Calculated properties

Formula	Symmetry	Case	Method	Remark	Surface energy [J/m2]
(110)-oriented Mg₂ZnN₂ surface	#139	11.1 Å thick film	HSE03	doubtful: it includes the strain energy of another functional's geometry	0.62